{"formula": "AlF3 in the amorphous phase", "case": "reaction Al* + 3 F* + 2 H2(g) → Al vacancy + AlH2F(g) + 2 HF(g) at a top Al atom (originally bonded to 5 F), cell area 1.39 nm²", "xc": "RPBE//r²SCAN+rVV10", "remark": "r2SCAN+rVV10 missed its lab check on which materials etch; one site of one small amorphous model", "total reaction energy per atom removed [eV]": 5.52}